With DFT-PBEsol, we obtain for Fe_Ni in nickel cobalt sulphide (space group I41/amd, no. 141) (1 in 4) a density of states within about 0.4 eV of the Fermi energy of 0.562 states/eV per atom.

Calculations on a neutral Ni vacancy in PtNi4 (space group I4/m) (30-atom cell) with HSE12 (remark: doubtful: the cells may be in different spin or electronic states, so their differences needn't come from the stated change) yield a density of states within about 0.4 eV of the Fermi energy of 0.245 states/eV per atom, an electron spin polarization in an energy window around E_F of -24.46 %, a total spin moment per cell of 23.23 Bohr magnetons and a largest single-site spin moment (m_max) of 1.268 Bohr magnetons.

Calculations on Hf2TiVMo8 (space group P-4m2, no. 115) with DFT (LDA) yield a density of states within about 0.4 eV of the Fermi energy of 0.773 states/eV per atom.

Calculations on Nb_Al in Heusler TaCo2Al (1 in 8) with DFT-PBEsol yield a density of states within about 0.4 eV of the Fermi energy of 0.627 states/eV per atom, an electron spin polarization in an energy window around E_F of 6.90 %, a total spin moment per cell of 17.57 Bohr magnetons and a largest single-site spin moment (m_max) of 1.149 Bohr magnetons.